Task: estimate the r²SCAN result for an added Co atom in a-GeO2 (charge +3, mean over cells' lowest sites) (remark: this method missed its lab check; a learned potential made the glass).
Answer: NN distance around Co 1.79 angstrom

Task: estimate the r²SCAN result for the H interstitial complexed with the H interstitial in zincblende ZnTe (charge 0, nearly D2d symmetry, local vibrational mode: the 3rd highest of 4, mainly a rattling of the whole H2 molecule).
Answer: harmonic frequency 539 cm^-1, harmonic wavenumber for a supercell of 64 lattice sites with single-k-point sampling 533 cm^-1 and harmonic frequency with both H atoms of the defect replaced by D 383 cm^-1

Q: What does r2SCAN+rVV10 give for the reaction AsH2* + H* → AsH* + H2(g) (elimination from an adsorbed fragment; the group's H leaves with the other site's H, and its As atom bonds to that site) at two bonded surface atoms (In-AsH2 and P-H) on otherwise bare InP(110) (1.47 nm² cell) (remark: the surface rearranged as it relaxed)?
A: The interatomic distance of the newly created As-P bond in the reaction product is 2.39 angstrom.

Q: What does HSE give for P on Si's site with added H near the interface of nitrided SiO2 on the polar faces of 4H-SiC (5.8 Å into the 4H-SiC from interface 1, the Si face, (0001), of 4H-SiC against nitrided SiO2) (remark: one site in one model; this method missed its lab check)?
A: The Fermi contact term of the P-31 hyperfine interaction on the highest-spin-density atom, charge state +1 is 397.7 MHz.

Task: estimate the r2SCAN+rVV10 result for an F atom (bonded to H, and to Hf of the surface; donating an H bond to O) of intact adsorbed HF on hydroxylated m-HfO2(001) slab with 7.6 bridge-bonded OH per nm² of surface (coverage 0.95 per nm²) (remark: at best metastable, as a reacted form is lower).
Answer: fluorine–hydrogen bond length 1.01 angstrom, F–Hf(surf) bond length 2.42 angstrom, H···O distance as donor D in D–H···O 1.50 angstrom and Δz above the uppermost heavy atom of the adsorbate-free surface 0.7 angstrom

Task: estimate the LAK on r2SCAN geometries result for a Zn atom (neighbours O at 1.95, 1.99 and 2.04 Å; H at 1.64 Å; nearest metal Zn at 2.84 Å; 1.64 Å from the defect) at interstitial H (charge -1; as H on metal; nearest metals Zn at 1.6 Å, Ga at 1.8 Å, Zn at 2.4 Å, Ga at 3.0 Å and Zn at 3.1 Å) in amorphous oxide of Ga and Zn in the atomic ratio 1:1 (remark: such values missed their lab check; a learned potential made the glass; usually not the lowest form at this charge).
Answer: ⁶⁷Zn quadrupolar coupling constant C_Q 17.2 MHz and η (EFG) 0.28

Task: estimate the rev-vdW-DF2 on r2SCAN+rVV10 geometries result for the reaction Si-O + NH3 → Si-NH2 + H-O of one molecule with one Si-O bond in amorphous TiSi2O6 network (at one 1.66 Å bond picked for a low transition state, with the attacked Si bonded to 4 O, and the leaving O to 1 Si and 1 Ti at an angle of 142° to the bond) (remark: barely checked against measurements; a learned potential made the glass; other bonds change too; probably about 0.2 eV too low, to judge by coupled cluster on molecules; the search is unsure in glasses with a metal; the highest of 2 saddles; counted from a lower form of the glass).
Answer: energy of the transition state with respect to the separated reactants (free molecule and glass) -0.14 eV

Task: estimate the HSE06-D3(BJ)//r2SCAN+rVV10 result for the etch step (*O)3Si(OH) + H2O(g) → (*O)2Si(OH)2 + *OH (H2O breaking the Si-O back bond) on α-quartz SiO2(10-10) with 7.6 vicinal silanols per nm² (1.31 nm² cell) (remark: not checked against measurements).
Answer: binding energy of the reactant to the surface (negative if bound) -0.63 eV, E(product) − E(separated reactants) 0.15 eV and product energy relative to the separated reactants at the best site found -0.02 eV

Task: estimate the ωB97M-V//ωB97X-D3(BJ) result for the reaction of Ta(CH3)3Cl2 with CH3OH to form Ta(CH3O)(CH3)2Cl2 and CH4 in the gas phase (remark: this method missed its lab check on transition metals' reaction enthalpies).
Answer: ΔH of reaction at 298 K -175.0 kJ mol⁻¹, ΔG_r at 1 bar and 100 °C -169.1 kJ mol⁻¹, ΔG_r at 1 bar and 200 °C -167.2 kJ mol⁻¹, ΔG_r at 1 bar and 300 °C -165.3 kJ mol⁻¹ and ΔG_r at 1 bar and 400 °C -163.2 kJ mol⁻¹

Q: What does GGA-PBEsol give for a 5-atom Sn cluster on bare β-Si3N4(0001) (lowest form found, unreacted with the surface) (remark: the same calculation in r2SCAN+rVV10 missed its lab check; the surface is metastable, as it has a lower form)?
A: The cluster binding energy per atom vs. separated adatoms on the surface (positive = bound) is 0.40 eV, the adatom detachment energy (one atom, final state an isolated adatom) is 0.52 eV and the fragmentation energy into adsorbed clusters of 3 and 2 atoms is 0.39 eV.

Q: What does PBEsol on HSE06 geometries give for the H interstitial complexed with Mg-site Ga in rocksalt MgO (charge -1, spin 1/2, about C3v symmetry, nucleus: Mg with 6 O at 2.01 to 2.12 Å, 4.29 Å from the atom with the most spin, mean of 3 alike) (remark: this charge is never the stable one)?
A: The C_Q(²⁵Mg) is -4.25 MHz and the net spin within the atom's Voronoi cell is 0.011 electrons.

Task: estimate the rev-vdW-DF2//r2SCAN+rVV10 result for the reaction O-H* + Al(iBu)3 → O-Al(iBu)2* + isobutane (first ligand exchange) on hydroxylated α-Al2O3(0001) (15.3 bridging OH nm⁻²) (1.37 nm² cell) (remark: r2SCAN+rVV10 missed its lab check on barriers).
Answer: E_a (from the adsorbed state) 0.78 eV, E_TS relative to the separated reactants -0.81 eV, reverse activation energy relative to the adsorbed products 2.30 eV and overall ΔE‡ including the desorption step (greatest rise from any state to any that follows it) 0.78 eV

Task: estimate the r²SCAN result for P-segregated Cu(111)/wz-AlN(000-1) coincidence interface, N-terminated (substituting for Cu 3.0 Å from the interface plane, one solute atom per 0.72 nm², matched at 13:9 surface cells, rotated by 13.9°, AlN strained by -2.2% and -2.2%) (remark: not checked against measurements; an idealized interface, with no sites tried inside the AlN; the cell's two interfaces act on each other across the thin layer).
Answer: ΔE_seg (bulk Cu substitutional reference, negative = exothermic segregation) -0.53 eV

Q: What does rev-vdW-DF2 give for Ni in place of one Si atom 2.8 Å below the Si/Ti-terminated C54-TiSi2(131) surface (axes a < b < c)?
A: The h_Ni above the clean-surface top atomic plane is -2.86 angstrom, the off-centre displacement of the nickel atom is 0.07 angstrom, the shortest Ni–Si distance is 2.36 angstrom, the shortest Ni–Ti distance is 2.60 angstrom, the AIM atomic charge q_Ni is -0.60 e and the max. host atom displacement is 0.32 angstrom.

Q: What does r2SCAN-D4//ωB97X-D3(BJ) give for the gas-phase reaction Hf(MeCp)2(CH3)2 + SiF(OH)(OSiH3)2 → Hf(OSiF(OSiH3)2)(MeCp)(CH3)2 + MeCpH (second reactant: a molecular model of a silanol beside a fluoride; surface modeled: silica; MeCpH: 1-methylcyclopentadiene) (remark: not checked against measurements; part of the path wasn't followed, so the barrier may be higher)?
A: The ΔH‡ (298 K, singlet path, vs. separated reactants) is 33.4 kJ mol⁻¹.

Q: What does r²SCAN give for an O atom (bonded to 1 In, 1 Ga and 1 Zn; 3.75 Å from the defect) at interstitial H (charge +1; as a hydroxyl; nearest metals Zn at 2.3 Å, In at 2.4 Å, Ga at 2.6 Å, In at 2.6 Å and Ga at 2.8 Å) in amorphous In-Ga-Zn oxide (In:Ga:Zn = 1:2:1) (remark: not checked against measurements; a learned potential made the glass; without the cell's charged background, about 0.2 eV higher per unit of positive charge; with the core hole its sign may differ)?
A: The initial-state O 1s core-level binding energy shift relative to the O average in the defect-free film is -0.38 eV and the O 1s binding energy shift in the initial-state approximation, relative to the same atom without the defect is 0.22 eV.

Q: What does rev-vdW-DF2 with HSE06 band edges give for Zn-site Mn in MgZnO2 [#26] (an ordered alloy, with the pure elements as reservoirs) (remark: not checked against measurements)?
A: The ΔH_f (E_F = E_VBM + E_g/2) is 0.03 eV and the stable charge state q at midgap E_F is 1 e.

Q: What does LAK give for an O vacancy in a stack of monoclinic ZrO2(010) between TiN(001) electrodes (7.2 Å from the electrode's outer plane at interface 1, in the monoclinic ZrO2, at a site bonded to 3 Zr, 9.2×10¹³ per cm²) (remark: one site in one model; includes a wider rearrangement of the stack; not checked against measurements)?
A: The scavenging energy to move this site's O into the electrode (negative if favourable) (on an inner site of the electrode's N in its middle plane, which is pushed towards the interface or into it) is 7.44 eV.

Task: estimate the RPBE//r2SCAN+rVV10 result for the reaction Ga(OiPr)2* + iPrOH(g) → Ga(OiPr)3* + H* (on O) at a top Ga atom (originally bonded to 3 O) on bare beta-Ga2O3(010) (1.37 nm² cell) (remark: not checked against measurements; a state may be metastable; the surface is metastable, as it has a lower form).
Answer: ΔE_uptake of the ligand -0.81 eV

Task: estimate the HSE result for a 2H-decorated Si vacancy near the Si3N4/Si(001) interface (1.2 Å into the Si from interface 1) (remark: one site in one model; includes a wider rearrangement of the stack; its rebonding leaves an atom further out short of a bond; not checked against measurements).
Answer: binding energy (positive if bound) relative to 2 separate atoms of interstitial H 8.5 Å into the Si (Fermi level at the VBM of Si) 3.45 eV

Task: estimate the PBE0-D3(BJ)//ωB97X-D3(BJ) result for the vapor-phase ligand metathesis of MoOCl3 with SiH2Cl2 giving MoH(O)Cl2 and SiHCl3 (remark: not checked against measurements).
Answer: ΔH of reaction at 298 K -4.2 kJ mol⁻¹

Task: estimate the r2SCAN + Kubo-Greenwood on PBEsol geometries result for randomly placed Re atoms on Ta sites in Ta [Im-3m] (12.0 per 100 lattice sites, atoms at rest, averaged over directions).
Answer: ρ_0 11.6 μΩ-cm and residual resistivity per unit defect concentration 0.97 μΩ cm per % of sites

Q: What does HISS + one-dimensional multiphonon theory with HSE06 coupling give for O-site F in hafnon (HfSiO4) (net spin 1 μB at charge 0 and 0 μB at charge -1) (remark: one charge is never the lowest (negative U); near or past the s-wave limit, so it only shows fast capture; such values missed their lab check badly, and real capture can be far faster)?
A: The direct non-radiative multiphonon capture cross-section for electrons at 300 K, defect initially in charge state 0 is 3e-15 cm².

Task: estimate the r²SCAN result for brittle cleavage along a (10-10) sheet of Ca solutes occupying Al lattice sites in AlN [#186] (wurtzite structure, 1.62 Ca per nm² or 1 per 4 primitive cells of the plane, neutral cell, cut between atomic planes 1.79 Å apart, with Al and N outermost on both sides) (remark: on a k-mesh that may miss the band edges).
Answer: calculated band gap at a rigid opening of 0.25 Å 0.00 eV, calculated band gap at a rigid opening of 0.45 Å 0.00 eV, calculated band gap at a rigid opening of 0.65 Å 0.00 eV, calculated band gap at a rigid opening of 0.9 Å 0.05 eV, calculated band gap at a rigid opening of 1.4 Å 0.14 eV and calculated band gap at a rigid opening of 2.2 Å 0.24 eV